- (100)-oriented tetragonal CaZn2GaAl surface [I-4m2, #119], 6.1 Å thick: r2SCAN+SOC (remark: doubtful: it includes the strain energy of another functional's geometry) γ_surf 1.1 J/m2
- rhombohedral ordered In0.6Al0.4Sb [R3m, #160], Si_Al center (site 2 of 2), 1/8 substitution: DFT (LDA) (remark: doubtful: it includes the strain energy of another functional's geometry) substitution energy 1.3 eV
- orthorhombic Li5Sc3 [Cmmm, #65]: HSE12s ΘD (elastic) 264.7 K
- scheelite ScVO4, Zn_Sc center, 1/10 substitution: DFT-r2SCAN net magnetic moment of the simulation cell (spin only) 0.998 Bohr magnetons, maximum spin magnetic moment on a single atom 0.041 Bohr magnetons